Simulation summary

| formula | system | method | remark | result |
|---|---|---|---|---|
| vacuum-separated ZrO2 (101) slab containing 8 cation planes and constructed from the non-centrosymmetric orthorhombic structure (space group Pca2_1) | bulk P along [001], HF surface density of 1 per 37 Å² on each of the two faces | PBEsol on r²SCAN+rVV10 geometries | not checked against measurements; includes the effect of the field from its faces' net charge; it may have no barrier to the lower form; only metastable | surface excess energy per unit area relative to the parent crystal and gaseous HF at 0 K, averaged over both sides 0.668 J m⁻²; energy with respect to the bulk monoclinic (P21/c) phase and isolated HF at 0 K 245.5 meV per cation |
| vacuum-separated Hf0.5Zr0.5O2 (101) slab containing 8 cation planes and constructed from the non-centrosymmetric orthorhombic structure (space group Pca2_1) | bare slab strained biaxially to -3%, with c as the polar axis and Hf planes alternating with Zr planes | LDA on r²SCAN+rVV10 geometries | not checked against measurements; includes the effect of the field from its faces' net charge; it may have no barrier to the lower form; only metastable | surface excess energy per unit area, averaged over both sides and referenced to the equally strained crystal 2.186 J m⁻²; total energy minus that of the strain-free bulk P21/c structure 668.7 meV per cation |